* Heusler Ni2MnSn in Fm-3m, (110) surface, 4.2 Å film: DFT (PBEsol) surface energy per unit area 1.50 J m-2
* MgCd2Te3 (010) surface in Cc, 6.9 Å slab: DFT (PBEsol) surface energy per unit area 0.34 J m-2
* SrRuGe3 (11-20) surface in P63/mmc, 6.1 Å slab: HSE06 hybrid DFT (remark: doubtful: it includes the strain energy of another functional's geometry) surface energy per unit area 0.75 J m-2
* Sr2AgBi (110) surface in Fm-3m, 11.2 Å slab: r²SCAN+D4 surface energy per unit area 0.59 J m-2